Computed values

BEEF-vdW on rescaled rev-vdW-DF2 geometries gives a single Zn-for-Rh substitution in the uppermost atomic plane of Rh(110) (remark: the same calculation in rev-vdW-DF2 missed its lab check on pure metals) a substitution energy (Zn taken from solid Zn, Rh returned to solid Rh) of -1.31 eV and a segregation energy (from the like site 5.2 Å deep, negative if this site is favored) of -0.74 eV.